Computed values

Calculations on LiH2AlCO5 (space group Imma) with LDA yield a volume of 8.7 A^3/atom.
Calculations on Al4SbAs3 (space group P-43m) (+1.5% isotropic strain within the (001) plane) with LDA+SOC yield a volume of 24.1 A^3/atom.